Relaxed structures from a DFT study of these cases:
- an O vacancy with added 2 H near the interface of HfO2 on Ge(001)
- an O vacancy near the interface of HfO2 on Ge(001)

They can include metastable forms and reference structures, such as a clean host or a free molecule. Learned potentials proposed many of the starting structures, and made any amorphous part.

A periodic cell (Ge88H6Hf37O85, charge -1, net moment 1 μB), relaxed in r2SCAN:
216
Lattice="11.3521 0 0 0 11.3521 0 -0.0988 -0.4446 27.7928" pbc="T T T"
Ge 11.052 8.742 0.449
Ge 0.289 2.436 0.457
Ge 8.084 5.492 0.548
Ge 5.817 7.924 0.512
Ge 2.605 0.068 0.571
Ge 5.073 3.212 0.621
Ge 3.264 4.955 0.625
Ge 8.745 11.254 0.721
Ge 9.775 7.001 1.666
Ge 7.036 9.758 1.721
Ge 4.168 1.367 1.902
Ge 1.418 4.073 1.918
Ge 4.141 6.865 1.915
Ge 1.265 9.9 1.936
Ge 6.869 4.063 2.043
Ge 10.059 1.389 2.064
Ge 11.271 5.613 3.131
Ge 2.756 8.428 3.22
Ge 8.466 8.411 3.234
Ge 5.639 11.227 3.178
Ge 8.475 2.755 3.335
Ge 2.76 2.679 3.416
Ge 5.604 5.608 3.435
Ge 0.007 11.272 3.49
Ge 1.34 6.993 4.627
Ge 4.214 9.842 4.649
Ge 7.057 1.264 4.668
Ge 9.898 4.239 4.679
Ge 7.065 7.055 4.742
Ge 9.86 9.819 4.723
Ge 4.186 4.145 4.769
Ge 1.411 1.33 4.886
Ge 8.48 -0.08 6.114
Ge 5.678 2.736 6.092
Ge 2.773 5.615 6.087
Ge 8.513 5.657 6.13
Ge -0.02 8.428 6.08
Ge 5.648 8.486 6.118
Ge 2.884 -0.094 6.176
Ge 11.319 2.831 6.151
Ge 9.896 1.368 7.519
Ge 7.085 4.193 7.498
Ge 4.206 7.032 7.489
Ge 1.403 9.838 7.514
Ge 7.09 9.888 7.549
Ge 4.305 1.354 7.57
Ge 1.401 4.248 7.568
Ge 9.934 7.074 7.555
Ge -0.005 -0.057 8.9
Ge 2.874 2.823 8.922
Ge 8.532 2.834 8.927
Ge 5.657 5.635 8.89
Ge 2.818 8.438 8.929
Ge 5.744 -0.034 8.978
Ge 0.019 5.705 8.965
Ge 8.552 8.53 8.967
Ge 1.427 1.375 10.26
Ge 9.97 4.266 10.329
Ge 7.089 7.073 10.281
Ge 4.282 9.85 10.28
Ge 7.18 1.403 10.375
Ge 4.264 4.256 10.375
Ge 1.388 7.13 10.44
Ge 9.976 9.935 10.445
Ge 2.842 -0.089 11.605
Ge 0.057 2.815 11.67
Ge 5.747 2.825 11.727
Ge 8.554 5.742 11.685
Ge 5.682 8.458 11.718
Ge 2.8 5.674 11.783
Ge 8.673 0.119 11.86
Ge 0.063 8.595 11.957
Ge 4.205 1.383 12.956
Ge 7.12 9.991 13.04
Ge 7.3 4.166 13.074
Ge 1.395 4.231 13.162
Ge 4.207 7.08 13.186
Ge 10.23 1.452 13.327
Ge 9.953 7.065 13.277
Ge 1.471 10.18 13.325
Ge 2.503 2.406 14.349
Ge 5.894 5.703 14.262
Ge 5.52 -0.103 14.35
Ge 10.875 5.136 14.435
Ge 9.15 3.333 14.495
Ge 8.244 8.404 14.494
Ge 3.133 8.846 14.553
O 6.818 7.255 14.69
Ge 0.689 0.633 14.908
O 4.409 10.066 15.203
H 6.237 0.649 15.494
O 3.755 2.968 15.653
H 4.25 2.179 15.939
H -0.014 5.423 15.851
O 5.872 5.252 15.998
O 8.647 3.075 16.181
O 3.054 5.545 16.24
O 2.685 8.398 16.183
O 8.059 8.788 16.239
H 10.324 11.002 16.223
O 8.511 5.939 16.691
Hf 6.685 7.138 16.828
O 0.121 7.788 17
O 10.259 10.47 17.026
O 5.002 7.989 17.266
O 4.291 0.684 17.391
O 5.808 2.982 17.38
Hf 4.123 4.402 17.411
Hf 1.939 6.797 17.367
Hf 4.174 9.783 17.428
O 2.097 10.589 17.436
Hf 7.539 4.166 17.455
O 8.197 0.551 17.651
O 6.174 10.366 17.739
O 2.408 3.127 17.918
O 0.371 5.558 17.944
Hf 6.257 1.091 18.025
Hf 0.422 9.5 18.102
Hf 8.362 9.858 18.084
Hf 2.444 1.093 18.17
Hf 9.913 6.688 18.177
O 5.898 5.553 18.363
O 7.664 7.733 18.532
O 0.448 1.232 18.742
Hf 9.702 1.524 18.755
O 2.959 5.532 18.779
O 9.957 8.642 18.809
O 10.476 3.508 18.927
O 1.943 8.16 18.908
O 7.996 2.741 18.998
O 8.38 5.25 18.969
Hf 1.032 4.055 19.141
O 4.019 9.832 19.499
O 9.745 11.03 19.56
O 5.722 0.866 19.911
Hf 6.826 6.456 19.907
O 0.939 10.248 19.936
O 4.293 3.623 19.963
O 7.514 10.087 19.996
O 2.888 0.98 20.06
O 10.264 6.208 20.135
Hf 9.171 4.097 20.488
O 5.907 8.117 20.55
Hf 2.44 9.053 20.73
Hf 5.634 10.206 20.699
O 10.027 1.856 20.834
O 1.215 2.775 20.813
O 1.348 5.271 20.828
Hf 3.432 5.34 20.794
Hf 0.729 0.765 20.868
Hf 4.476 2.02 21.071
O 7.9 5.528 21.342
O 3.335 7.269 21.318
Hf 9.054 10.237 21.275
O 5.388 5.728 21.476
O 10.5 4.387 21.995
Hf 10.879 6.627 21.982
O 0.822 8.275 22.028
O 9.371 8.379 21.973
O 8.067 3.135 22.061
O 4.088 9.513 22.062
O 1.887 10.849 22.137
O 10.732 -0.305 22.226
O 5.32 0.298 22.341
O 8.147 0.261 22.449
Hf 5.088 7.691 22.397
Hf 1.035 3.888 22.534
O 3.178 1.757 22.593
O 3.072 4.385 22.558
O 5.355 3.117 22.676
Hf 6.765 4.552 22.734
O 6.754 9.275 22.693
Hf 9.489 1.869 22.832
O 0.236 2.002 23.252
Hf 3.517 -0.137 23.401
O 0.818 5.798 23.448
O 6.695 6.73 23.407
Hf 0.547 9.761 23.393
O 9.521 6.38 23.516
Hf 8.302 8.088 23.765
Hf 6.659 -0.257 23.913
Hf 3.778 3.211 24.064
O 4.51 7.449 24.328
O 2.369 9.702 24.29
O 10.28 8.968 24.436
O 9.405 3.322 24.463
O 1.731 3.613 24.599
O 9.352 0.864 24.668
O 7.23 4.62 24.69
O 4.909 10.395 24.696
O 6.784 1.522 24.932
O 7.933 9.832 24.944
O 2.96 1.324 24.979
O 4.686 4.727 24.993
O 0.278 -0.237 25.062
Hf 0.977 1.672 25.178
Hf 9.222 5.3 25.17
Hf 5.959 6.259 25.335
Hf 1.397 5.66 25.414
O 8.046 6.971 25.555
Hf 3.569 8.774 25.621
Hf 9.732 10.505 25.625
Hf 8.365 2.232 25.828
O 2.137 7.424 25.848
O 10.945 5.619 26.111
O 10.952 2.322 26.608
O 5.182 7.807 26.664
O 2.455 4.735 26.864
H 0.255 7.935 26.919
O 8.515 0.468 27.04
H 5.466 2.389 27.006
O 8.527 4.055 26.962
O 3.281 9.955 27.208
O 1.449 0.866 27.524
O 6.599 5.999 27.601
O 9.843 9.681 27.603

A periodic cell (Ge88H6Hf37O85, charge -2), relaxed in r2SCAN:
216
Lattice="11.3521 0 0 0 11.3521 0 -0.0988 -0.4446 27.7928" pbc="T T T"
Ge 0.493 2.487 0.448
Ge 11.027 8.886 0.385
Ge 8.159 5.538 0.522
Ge 5.903 7.962 0.512
Ge 2.706 0.062 0.614
Ge 8.743 0.122 0.648
Ge 3.401 4.998 0.602
Ge 5.189 3.242 0.661
Ge 9.834 7.081 1.624
Ge 7.114 9.841 1.692
Ge 4.239 1.398 1.948
Ge 1.567 4.118 1.931
Ge 4.223 6.901 1.934
Ge 1.304 9.907 1.935
Ge 10.147 1.499 2.037
Ge 6.974 4.107 2.071
Ge 11.283 5.575 3.087
Ge 8.483 8.419 3.217
Ge 5.667 11.21 3.197
Ge 2.745 8.39 3.253
Ge 8.533 2.758 3.393
Ge 2.805 2.678 3.456
Ge 5.632 5.592 3.474
Ge -0.011 11.267 3.466
Ge 7.088 1.243 4.705
Ge 9.961 4.241 4.739
Ge 1.334 6.929 4.65
Ge 4.226 9.825 4.667
Ge 4.213 4.119 4.838
Ge 7.094 7.047 4.762
Ge 9.863 9.786 4.753
Ge 1.404 1.299 4.883
Ge 11.29 8.321 6.118
Ge 5.608 8.402 6.145
Ge 5.665 2.651 6.156
Ge 11.293 2.734 6.199
Ge 2.728 5.542 6.154
Ge 8.481 5.592 6.163
Ge 2.825 11.183 6.193
Ge 8.439 11.193 6.173
Ge 1.365 9.736 7.546
Ge 4.239 1.262 7.621
Ge 9.871 1.274 7.579
Ge 1.362 4.131 7.645
Ge 7.064 4.12 7.55
Ge 4.173 6.956 7.554
Ge 9.894 6.957 7.635
Ge 7.029 9.783 7.612
Ge 5.564 5.483 8.95
Ge 11.27 11.135 8.945
Ge 2.799 2.689 9.027
Ge 8.474 2.719 8.982
Ge 2.738 8.323 8.997
Ge 8.463 8.375 9.037
Ge 5.602 11.156 9.046
Ge 11.265 5.504 9.078
Ge 1.325 1.213 10.343
Ge 7.057 1.281 10.356
Ge 7.004 6.899 10.353
Ge 4.138 9.717 10.447
Ge 4.203 4.129 10.495
Ge 9.862 4.066 10.524
Ge 1.337 6.933 10.479
Ge 9.913 9.786 10.496
Ge 2.685 -0.184 11.802
Ge 8.495 -0.048 11.809
Ge 5.651 2.617 11.816
Ge 5.584 8.254 11.794
Ge -0.033 2.551 11.865
Ge 2.69 5.497 11.923
Ge 8.376 5.536 11.853
Ge 11.284 8.313 11.957
Ge 7.013 9.846 13.024
Ge 4.051 1.32 13.156
Ge 1.389 3.921 13.325
Ge 7.138 3.944 13.289
Ge 4.236 6.831 13.338
Ge 9.896 1.2 13.432
Ge 9.841 6.873 13.351
Ge 1.324 9.803 13.382
Ge 5.457 -0.224 14.354
Ge 5.338 4.947 14.547
Ge 10.842 4.958 14.473
Ge 8.149 8.299 14.472
Ge 3.148 8.674 14.591
Ge 9.099 3.187 14.682
O 6.699 7.289 14.735
Ge 2.796 2.516 14.92
Ge -0.022 -0.127 14.954
O 4.372 9.934 15.234
O 4.202 3.715 15.348
H 1.006 0.967 15.384
H 6.266 0.478 15.484
H 2.765 5.301 15.486
H 11.221 5.289 15.911
O 5.9 5.267 16.23
O 2.629 8.414 16.248
O 8.159 8.8 16.226
O 2.961 5.666 16.352
O 8.85 2.992 16.479
O 10.64 10.713 16.531
O 8.481 5.937 16.713
Hf 6.666 7.178 16.762
O 0.024 7.976 17.123
O 4.299 0.595 17.316
O 4.953 7.94 17.337
O 8.147 0.582 17.533
O 5.841 3 17.502
Hf 7.592 4.222 17.529
Hf 1.813 7.015 17.511
Hf 4.106 9.739 17.469
O 2.076 10.624 17.457
Hf 4.275 4.444 17.605
O 2.507 3.268 17.84
O 6.173 10.283 17.762
Hf 6.198 1.041 17.892
Hf 2.449 1.195 17.955
O 0.332 5.687 17.969
Hf 8.26 9.908 18.009
Hf 0.255 9.803 18.118
Hf 9.854 6.821 18.22
Hf 9.732 1.685 18.528
O 5.894 5.547 18.547
O 7.696 7.751 18.498
O 0.503 1.356 18.602
O 2.956 5.674 18.784
O 10.558 3.611 18.933
O 9.88 8.775 18.926
O 8.426 5.307 19.009
O 1.9 8.334 18.98
O 9.872 -0.278 19.103
O 8.104 2.812 19.082
Hf 1.11 4.181 19.1
O 4.052 9.899 19.542
O 5.753 0.897 19.809
O 4.291 3.729 19.816
O 2.903 1.098 19.886
Hf 6.887 6.52 19.949
O 7.623 10.157 19.968
O 0.875 10.392 19.991
O 10.265 6.358 20.146
Hf 9.228 4.114 20.498
O 5.964 8.183 20.546
O 10.128 1.804 20.715
O 1.315 2.926 20.743
Hf 5.73 10.252 20.696
Hf 0.866 0.929 20.838
O 1.376 5.42 20.818
Hf 3.482 5.478 20.782
Hf 2.461 9.186 20.774
Hf 4.507 2.081 20.91
Hf 9.359 10.233 20.972
O 3.367 7.383 21.332
O 7.933 5.508 21.367
O 5.427 5.812 21.496
O 9.412 8.465 21.919
O 10.576 4.464 21.964
Hf 10.975 6.704 21.963
O 8.178 3.115 22.096
O 0.854 8.405 22.075
O 4.136 9.582 22.084
O 1.965 10.936 22.12
O 10.801 -0.193 22.197
O 8.264 0.131 22.213
O 5.427 0.351 22.258
Hf 5.159 7.764 22.428
O 3.275 1.79 22.482
O 5.425 3.162 22.457
Hf 1.109 3.987 22.507
O 3.152 4.414 22.461
Hf 9.579 1.781 22.735
Hf 6.803 4.565 22.745
O 6.726 9.267 22.72
O 0.334 2.081 23.155
Hf 3.636 -0.078 23.374
O 0.921 5.868 23.435
O 6.788 6.724 23.421
Hf 0.586 9.908 23.432
O 9.63 6.453 23.495
Hf 8.373 8.148 23.721
Hf 6.82 -0.164 23.802
Hf 3.917 3.215 23.945
O 4.6 7.501 24.344
O 10.301 9.103 24.417
O 2.39 9.902 24.374
O 8.884 0.853 24.491
O 9.557 3.258 24.476
O 1.88 3.693 24.529
O 5.011 10.449 24.644
O 6.475 1.689 24.737
O 7.395 4.487 24.705
O 4.909 4.76 24.732
O 3.078 1.414 24.909
O 7.907 9.807 24.942
O 0.122 0.013 24.978
Hf 1.103 1.805 25.129
Hf 9.382 5.303 25.135
Hf 6.071 6.309 25.347
Hf 1.541 5.747 25.397
O 8.141 6.932 25.52
Hf 8.073 2.459 25.606
Hf 3.685 8.888 25.607
Hf 9.64 10.652 25.575
O 2.22 7.538 25.769
O 11.08 5.669 26.079
O -0.026 2.556 26.607
O 5.255 7.829 26.652
O 2.711 4.865 26.792
H 0.23 8.092 26.848
O 8.469 0.687 26.942
O 8.604 4.098 26.933
H 5.589 2.401 27.043
O 3.434 9.959 27.263
O 1.542 0.801 27.514
O 9.848 9.883 27.528
O 6.636 5.997 27.561

A periodic cell (Ge88H6Hf37O85), relaxed in r2SCAN:
216
Lattice="11.3521 0 0 0 11.3521 0 -0.0988 -0.4446 27.7928" pbc="T T T"
Ge 11.089 8.786 0.44
Ge 0.328 2.476 0.453
Ge 8.126 5.529 0.547
Ge 5.849 7.967 0.505
Ge 2.649 0.095 0.57
Ge 5.124 3.26 0.64
Ge 3.294 5.002 0.628
Ge 8.768 11.3 0.717
Ge 9.817 7.039 1.657
Ge 7.069 9.798 1.713
Ge 4.205 1.401 1.899
Ge 1.452 4.109 1.92
Ge 4.178 6.915 1.914
Ge 1.306 9.936 1.936
Ge 10.089 1.431 2.055
Ge 6.92 4.111 2.054
Ge 11.295 5.637 3.13
Ge 8.491 8.438 3.226
Ge 2.778 8.454 3.234
Ge 5.665 11.256 3.173
Ge 8.506 2.782 3.346
Ge 2.786 2.702 3.412
Ge 5.627 5.639 3.44
Ge 0.026 -0.05 3.483
Ge 1.362 7.016 4.625
Ge 4.244 9.877 4.65
Ge 7.081 1.291 4.663
Ge 9.927 4.27 4.687
Ge 7.09 7.085 4.739
Ge 9.881 9.845 4.714
Ge 4.207 4.166 4.763
Ge 1.432 1.356 4.878
Ge 8.491 -0.068 6.11
Ge 5.689 2.751 6.091
Ge 2.786 5.627 6.083
Ge 8.523 5.676 6.132
Ge -0.013 8.441 6.078
Ge 5.663 8.502 6.12
Ge 2.89 -0.078 6.176
Ge -0.017 2.845 6.153
Ge 9.905 1.382 7.511
Ge 7.096 4.205 7.492
Ge 4.216 7.046 7.482
Ge 1.412 9.847 7.509
Ge 7.103 9.904 7.547
Ge 4.314 1.369 7.566
Ge 1.415 4.264 7.565
Ge 9.942 7.089 7.554
Ge -0.008 -0.056 8.891
Ge 2.87 2.822 8.924
Ge 8.533 2.838 8.924
Ge 5.655 5.636 8.883
Ge 2.819 8.441 8.924
Ge 5.744 -0.028 8.976
Ge 0.018 5.708 8.965
Ge 8.549 8.531 8.969
Ge 1.421 1.374 10.254
Ge 9.97 4.269 10.325
Ge 7.085 7.074 10.273
Ge 4.284 9.852 10.271
Ge 7.179 1.41 10.368
Ge 4.263 4.261 10.369
Ge 1.391 7.131 10.435
Ge 9.976 9.94 10.438
Ge 2.836 -0.093 11.592
Ge 0.047 2.81 11.666
Ge 5.736 2.822 11.721
Ge 8.542 5.734 11.68
Ge 5.671 8.45 11.711
Ge 2.788 5.663 11.784
Ge 8.661 0.113 11.855
Ge 0.051 8.583 11.951
Ge 4.198 1.376 12.945
Ge 7.112 9.979 13.029
Ge 7.285 4.166 13.066
Ge 1.384 4.221 13.165
Ge 4.199 7.073 13.178
Ge 10.216 1.446 13.318
Ge 9.943 7.055 13.271
Ge 1.468 10.169 13.305
Ge 5.511 -0.115 14.336
Ge 2.494 2.39 14.341
Ge 5.879 5.696 14.263
Ge 10.859 5.126 14.435
Ge 9.133 3.326 14.488
Ge 8.228 8.389 14.486
Ge 3.123 8.836 14.544
O 6.804 7.247 14.679
Ge 0.676 0.611 14.899
O 4.397 10.057 15.18
H 6.234 0.642 15.471
O 3.736 2.944 15.645
H -0.037 5.407 15.854
H 4.206 2.147 15.958
O 5.858 5.25 15.993
O 8.629 3.073 16.167
O 3.048 5.54 16.23
O 2.674 8.399 16.17
O 8.054 8.787 16.222
H 10.305 11.019 16.228
O 8.506 5.939 16.683
Hf 6.678 7.138 16.827
O 0.122 7.788 16.995
O 10.253 10.454 17.008
O 4.993 7.992 17.251
O 4.291 0.689 17.372
O 5.805 2.986 17.376
Hf 4.119 4.402 17.407
Hf 1.94 6.798 17.363
Hf 4.173 9.788 17.423
O 2.096 10.596 17.422
Hf 7.537 4.17 17.459
O 8.203 0.556 17.649
O 6.174 10.371 17.721
O 2.412 3.128 17.915
O 0.374 5.558 17.933
Hf 6.259 1.095 18.015
Hf 0.422 9.503 18.098
Hf 8.365 9.861 18.077
Hf 2.447 1.095 18.173
Hf 9.917 6.691 18.171
O 5.905 5.56 18.355
O 7.659 7.742 18.522
O 0.451 1.242 18.733
Hf 9.704 1.534 18.759
O 2.963 5.538 18.771
O 9.957 8.644 18.801
O 10.478 3.517 18.924
O 1.945 8.167 18.901
O 7.998 2.751 18.993
O 8.384 5.261 18.966
Hf 1.037 4.059 19.138
O 4.025 9.839 19.49
O 9.757 11.034 19.553
O 5.724 0.872 19.898
Hf 6.832 6.465 19.906
O 0.948 10.259 19.928
O 4.299 3.633 19.954
O 7.519 10.1 19.988
O 2.895 0.987 20.06
O 10.272 6.217 20.129
Hf 9.18 4.112 20.487
O 5.916 8.128 20.55
Hf 2.445 9.06 20.726
Hf 5.638 10.215 20.693
O 10.031 1.864 20.831
O 1.219 2.782 20.81
O 1.357 5.279 20.822
Hf 3.441 5.35 20.787
Hf 0.733 0.772 20.864
Hf 4.486 2.031 21.064
O 7.909 5.541 21.341
O 3.343 7.279 21.313
Hf 9.06 10.25 21.269
O 5.397 5.739 21.472
O 10.51 4.402 21.992
Hf 10.887 6.641 21.977
O 0.829 8.29 22.026
O 9.379 8.394 21.971
O 8.079 3.148 22.062
O 4.093 9.523 22.057
O 1.892 10.861 22.135
O 10.737 -0.289 22.226
O 5.328 0.307 22.332
O 8.155 0.273 22.445
Hf 5.095 7.7 22.393
Hf 1.046 3.904 22.529
O 3.189 1.771 22.588
O 3.083 4.398 22.553
O 5.367 3.13 22.666
Hf 6.777 4.564 22.734
O 6.763 9.284 22.694
Hf 9.499 1.881 22.828
O 0.245 2.02 23.251
Hf 3.525 -0.124 23.393
O 0.827 5.814 23.447
O 6.704 6.737 23.409
Hf 0.553 9.776 23.392
O 9.531 6.398 23.512
Hf 8.312 8.106 23.764
Hf 6.666 -0.245 23.906
Hf 3.794 3.223 24.056
O 4.521 7.462 24.329
O 2.373 9.722 24.295
O 10.284 8.99 24.437
O 9.419 3.339 24.463
O 1.749 3.634 24.598
O 9.34 0.888 24.669
O 7.248 4.622 24.697
O 4.915 10.405 24.689
O 6.768 1.542 24.92
O 7.937 9.848 24.948
O 2.974 1.34 24.975
O 4.705 4.739 24.989
O 0.279 -0.212 25.061
Hf 0.993 1.695 25.166
Hf 9.243 5.318 25.164
Hf 5.974 6.271 25.331
Hf 1.412 5.679 25.409
O 8.057 6.981 25.555
Hf 3.584 8.794 25.613
Hf 9.736 10.532 25.62
Hf 8.341 2.267 25.809
O 2.15 7.443 25.85
O 10.962 5.645 26.113
O 11 2.359 26.61
O 5.203 7.825 26.66
O 2.482 4.763 26.87
H 0.293 7.984 26.909
O 8.521 0.507 27.039
H 5.524 2.433 27.027
O 8.547 4.081 26.967
O 3.314 9.97 27.214
O 1.482 0.889 27.545
O 6.63 6.033 27.625
O 9.87 9.723 27.611

A periodic cell (Ge88H6Hf37O85), relaxed in r2SCAN:
216
Lattice="11.3521 0 0 0 11.3521 0 -0.0988 -0.4446 27.7928" pbc="T T T"
Ge 11.072 8.743 0.449
Ge 0.299 2.437 0.464
Ge 8.116 5.503 0.542
Ge 5.835 7.937 0.517
Ge 2.623 0.066 0.594
Ge 5.085 3.214 0.638
Ge 3.267 4.971 0.634
Ge 8.764 11.26 0.691
Ge 9.793 7.005 1.678
Ge 7.053 9.77 1.717
Ge 4.174 1.369 1.927
Ge 1.424 4.073 1.929
Ge 4.159 6.87 1.925
Ge 6.894 4.068 2.038
Ge 1.28 9.886 1.951
Ge 10.055 1.379 2.067
Ge 11.261 5.587 3.149
Ge 8.456 8.397 3.243
Ge 5.633 11.211 3.188
Ge 2.746 8.397 3.252
Ge 2.744 2.661 3.435
Ge 8.462 2.729 3.353
Ge 5.599 5.581 3.449
Ge 11.332 11.237 3.499
Ge 7.039 1.242 4.688
Ge 9.886 4.212 4.699
Ge 1.326 6.958 4.653
Ge 4.206 9.825 4.664
Ge 4.173 4.12 4.793
Ge 7.053 7.034 4.751
Ge 9.836 9.782 4.758
Ge 1.381 1.298 4.884
Ge 5.639 2.687 6.129
Ge 2.74 5.567 6.125
Ge 8.479 5.616 6.145
Ge 5.617 8.442 6.135
Ge 11.29 8.36 6.121
Ge 11.283 2.775 6.169
Ge 2.829 11.213 6.184
Ge 8.431 11.225 6.15
Ge 9.856 1.319 7.544
Ge 7.059 4.149 7.517
Ge 4.171 7.001 7.515
Ge 1.363 9.783 7.534
Ge 4.232 1.304 7.588
Ge 1.361 4.178 7.592
Ge 9.894 6.991 7.605
Ge 7.029 9.84 7.59
Ge 11.29 -0.131 8.921
Ge 5.606 5.573 8.903
Ge 5.621 -0.108 9.012
Ge 2.802 2.746 8.978
Ge 8.484 2.773 8.96
Ge 11.309 5.574 9.025
Ge 2.762 8.384 8.966
Ge 8.497 8.462 8.995
Ge 1.353 1.284 10.316
Ge 7.068 1.35 10.342
Ge 7.035 7.001 10.297
Ge 9.935 4.124 10.442
Ge 4.208 4.207 10.394
Ge 1.336 7.034 10.441
Ge 4.166 9.801 10.38
Ge 9.92 9.869 10.468
Ge 5.675 2.771 11.741
Ge 8.491 5.656 11.712
Ge 5.604 8.364 11.741
Ge 2.682 -0.164 11.754
Ge 8.546 0.069 11.804
Ge -0.02 2.598 11.839
Ge 2.746 5.607 11.822
Ge 0.021 8.486 11.952
Ge 4.152 1.321 12.992
Ge 7.059 9.917 12.99
Ge 7.221 4.112 13.107
Ge 1.341 4.146 13.197
Ge 4.15 7.02 13.248
Ge 9.912 6.982 13.269
Ge 10.01 1.208 13.465
Ge 1.268 10.055 13.47
Ge 5.519 -0.147 14.33
Ge 5.879 5.693 14.312
Ge 2.819 2.678 14.477
Ge 9.088 3.25 14.488
Ge 10.81 5.053 14.456
Ge 8.25 8.394 14.456
Ge 3.094 8.83 14.576
O 6.82 7.256 14.68
O 4.392 10.053 15.181
Ge 0.182 0.22 15.357
H 6.279 0.609 15.443
H 2.002 1.8 15.465
O 4.2 3.392 15.462
H 4.864 2.711 15.663
H 11.258 5.317 15.882
O 5.967 5.308 16.062
O 8.685 3.081 16.213
O 2.714 8.448 16.235
O 8.117 8.826 16.194
O 3.134 5.64 16.262
O 10.683 10.617 16.635
O 8.573 5.979 16.681
Hf 6.74 7.197 16.829
O 0.169 7.803 16.979
O 5.056 8.034 17.257
O 4.397 0.707 17.379
O 5.876 3.02 17.381
Hf 4.233 4.516 17.448
Hf 1.982 6.839 17.39
Hf 4.217 9.827 17.421
O 2.172 10.678 17.392
Hf 7.599 4.222 17.451
O 8.294 0.571 17.574
O 6.251 10.394 17.724
O 2.545 3.193 17.817
O 0.428 5.573 17.934
Hf 6.347 1.13 18.01
Hf 0.456 9.575 18.028
Hf 2.561 1.165 18.122
Hf 9.98 6.731 18.138
Hf 8.371 9.905 18.053
O 5.943 5.609 18.4
O 7.713 7.783 18.525
O 0.555 1.386 18.695
Hf 9.785 1.592 18.684
O 9.989 8.722 18.677
O 3 5.585 18.793
O 10.528 3.575 18.925
O 1.992 8.24 18.887
O 8.06 2.754 18.973
O 8.43 5.288 18.967
Hf 1.115 4.054 19.098
O 9.858 -0.307 19.383
O 4.088 9.891 19.489
O 5.799 0.914 19.894
Hf 6.894 6.514 19.92
O 1.008 10.342 19.873
O 2.967 1.05 20.029
O 4.345 3.684 19.953
O 7.595 10.154 19.973
O 10.307 6.337 20.104
Hf 9.21 4.121 20.471
O 5.975 8.176 20.549
Hf 2.49 9.121 20.699
Hf 5.702 10.255 20.698
Hf 0.835 0.83 20.837
O 10.079 1.845 20.785
O 1.287 2.834 20.803
O 1.384 5.307 20.798
Hf 3.474 5.399 20.797
Hf 4.547 2.072 21.052
Hf 9.192 10.309 21.181
O 7.964 5.561 21.339
O 3.383 7.331 21.298
O 5.441 5.782 21.468
Hf 10.925 6.686 21.95
O 9.4 8.467 21.932
O 8.115 3.152 22.037
O 10.541 4.44 21.957
O 0.861 8.338 21.987
O 4.141 9.571 22.045
O 1.956 10.892 22.105
O 10.822 -0.246 22.185
O 5.389 0.349 22.328
O 8.229 0.253 22.409
Hf 5.134 7.745 22.392
Hf 1.072 3.952 22.517
O 3.243 1.799 22.572
O 3.11 4.44 22.556
O 5.401 3.171 22.667
Hf 6.817 4.593 22.721
O 6.756 9.3 22.713
Hf 9.54 1.884 22.797
O 0.284 2.054 23.223
Hf 3.58 -0.093 23.384
O 0.857 5.855 23.43
O 6.74 6.767 23.394
Hf 0.609 9.81 23.371
O 9.562 6.442 23.485
Hf 8.339 8.146 23.733
Hf 6.716 -0.22 23.897
Hf 3.816 3.259 24.049
O 4.559 7.497 24.324
O 2.428 9.744 24.268
O 9.46 3.361 24.438
O 10.337 9.014 24.401
O 9.419 0.895 24.64
O 1.764 3.667 24.587
O 7.276 4.66 24.675
O 4.962 10.457 24.695
O 6.858 1.562 24.909
O 7.991 9.872 24.93
O 0.336 -0.197 25.041
O 2.981 1.375 24.961
O 4.725 4.766 24.997
Hf 1.003 1.724 25.145
Hf 9.262 5.354 25.135
Hf 6.004 6.299 25.322
Hf 1.433 5.704 25.4
O 8.086 7.016 25.537
Hf 3.609 8.816 25.614
Hf 9.793 10.536 25.607
Hf 8.437 2.269 25.806
O 2.175 7.469 25.832
O 10.979 5.661 26.09
O 10.978 2.328 26.61
O 5.207 7.826 26.671
O 8.566 4.09 26.948
O 2.466 4.778 26.878
H 0.284 7.931 26.927
O 8.567 0.485 27.017
H 5.468 2.372 27.025
O 3.303 9.975 27.216
O 1.458 0.859 27.565
O 6.637 6.026 27.611
O 9.878 9.689 27.595
